r²SCAN run on Pd₂Pt₂Cu₃ (space group No. 12) finished: mean interband ε″ (800–2500 nm) = 63
r²SCAN run on MgAgAu2 (space group I-4m2) finished: volume per atom = 17 Å^3/atom
r²SCAN run on NiIrZnIn (space group No. 216) finished: magnetic moment at the Ni site = 0.26 μB, magnetic moment at the Ir site = 0.07 μB
r²SCAN run on Mg₇Si₂O₈(OH)₆ phase A finished: electron effective mass = 0.43 m0